Simulation summary

| compound | space group | functional | remark | result |
|---|---|---|---|---|
| BiGaCl₆ | R3̄ | DFT-HSE06 | - | density 3.993 g/cm³; mean distance to the nearest neighbour 2.424 Å; lattice constant a 6.380 Å; lattice constant c 17.39 Å; mean distance from the Ga site to its 6 nearest neighbours 2.379 Å |
| RuCo₃Ni₄Ge₄ | P3m1 | rMS-RPBEl | doubtful: it includes the strain energy of another functional's geometry | formation energy -0.19 eV per atom |